Simulation summary

La3Al2N3 (I4/mmm) | a learned potential, on a structure that the potential relaxed and DFT didn't | volume by a learned potential, on a structure that it relaxed and DFT didn't: 17.99 Å³ per atom | formation energy by a learned potential, on a structure that it relaxed and DFT didn't: -1.100 eV per atom | energy above rivals by a learned potential, on a structure that it relaxed and DFT didn't: 153 meV per atom
ZnAl<sub>4</sub> (R-3m), (11-20) slab | the study of adsorption in HSE06+D4 (starting from r2SCAN's structures) | adsorption energy of O by HSE06+D4: -1.55 eV
Sc3ZrGaSi2Te (Cmcm) | r2SCAN+rVV10 | shear modulus: 54 GPa | Young's modulus: 131 GPa
La<sub>2</sub>MgZrO<sub>6</sub> (P2<sub>1</sub>/c), (010) slab | DFT (r2SCAN) | adsorption energy of whole H2 in r2SCAN: -0.15 eV
face-centered cubic actinium | DFT (r2SCAN) | density: 8.14 g/cm³ | energy above competing phases: 18 meV/atom | cohesive energy: 3.53 eV/atom | states at Fermi level: 1.88 per eV per atom [observed: Ac (fcc, Fm-3m): density = 10.1 g/cm³]
double perovskite Sr<sub>2</sub>NdBiO<sub>6</sub> | DFT (r2SCAN) | energy of formation: -2.58 eV per atom
LiPaO3 (I41/amd) | r2SCAN+rVV10 | volume: 11.2 Å³ per atom
dysprosium iodate (P2<sub>1</sub>/c) | DFT (r2SCAN) | shear modulus: 26 GPa | Young's modulus: 59 GPa
RhIn<sub>2</sub> (P4/mmm) | DFT (r2SCAN) | density: 8.72 g/cm³ | energy above competing phases: 17 meV/atom | cohesive energy: 3.84 eV/atom | states at Fermi level: 0.46 per eV per atom
Ga<sub>2</sub>Al<sub>4</sub>O<sub>9</sub> (P-3c1) | hybrid DFT (HSE06) | calculated least direct gap: 6.72 eV | calculated band gap with spin-orbit coupling: 6.67 eV | density: 4.90 g/cm³ | energy above competing phases: 18 meV/atom
AsS3 (P1) | r2SCAN+rVV10 | shear modulus: 6 GPa | Young's modulus: 14 GPa
In2Ga3AlAs6 (Pmn21) | r2SCAN+rVV10 | shear modulus: 39 GPa | Young's modulus: 98 GPa
aluminium arsenate (Cmmm), neutral vacancy on the oxygen sublattice, O-rich | DFT (r2SCAN) | defect formation energy: 4.09 eV
LiNd<sub>3</sub>SiS<sub>7</sub> (P6<sub>3</sub>), (21-31) slab | DFT (r2SCAN) | surface energy: 0.82 J/m²
Zn<sub>16</sub>PbSn<sub>15</sub>As<sub>8</sub>P<sub>24</sub> (P1) | r2SCANh | density: 4.89 g/cm³
BaLa<sub>2</sub>O<sub>4</sub> (Fd-3m), (311) slab | DFT (r2SCAN) | surface energy: 0.83 J/m²
YSc3Zr10O26 (P-1) | r2SCAN+rVV10 | shear modulus: 101 GPa | Young's modulus: 263 GPa
TcSi23O47F (P1) | hybrid DFT (HSE06) | calculated band gap: 3.32 eV
ScUS<sub>3</sub> (Cmcm) | DFT (r2SCAN) | density: 5.94 g/cm³ | energy above competing phases: -18 meV/atom | cohesive energy: 5.77 eV/atom
BeSiN2 (P212121) | DFT (r2SCAN) | mean electron mass: 0.57 electron masses
MgNiGeO4 (Imma) | r2SCAN+U | bulk modulus: 192 GPa
Ga2Al7 (R-3m) | DFT (r2SCAN) | shear modulus: 34 GPa | Young's modulus: 91 GPa
Zn<sub>2</sub>Be<sub>8</sub>Se<sub>7</sub>S<sub>3</sub> (P1) | r2SCAN+rVV10, without spin-orbit coupling, at 300 K | density-of-states mass of the electrons: 0.42 mₑ | density-of-states mass of the holes: 1.15 mₑ
Mg6O5(O2) (P-3m1) | DFT (r2SCAN) | bulk modulus: 159 GPa
AgNbO3 (R3c) | DFT (r2SCAN) | net moment: 0.00 μB per atom
K4CaSi2S6 (C2) | derived from HSE06, and from the study of self-trapping (r2SCAN, with the carrier's self-interaction removed), with any spin-orbit correction | calculated band gap, with any spin-orbit shift, less the depth of the self-trapped hole's level: 2.99 eV
Sc<sub>4</sub>CoSb<sub>4</sub> (P-43m) | DFT (r2SCAN) (remark: with spin-orbit coupling) | energy above competing phases: 71 meV/atom
Sr<sub>3</sub>P<sub>2</sub>H<sub>4</sub> (C2/m) | r2SCAN+rVV10 | cohesive energy: 3.26 eV/atom
Mg<sub>3</sub>Pt<sub>5</sub>Ge (P4/nmm), (115) slab | DFT (r2SCAN) | work function: 4.64 eV
Sr2AgSF3 (P4/nmm) | DFT (r2SCAN) | bulk modulus: 68 GPa
β-calcium tetraborate | DFT (r2SCAN) | density: 3.35 g/cm³ | energy above competing phases: 6 meV/atom | cohesive energy: 6.69 eV/atom
Re3As7 (Im-3m), no spin | r2SCAN+rVV10 | energy of formation: -0.11 eV per atom [observed: Re3As7 (Im-3m): formation enthalpy = -22.8 kcal/mol, or -0.0989 eV/atom (298 K)]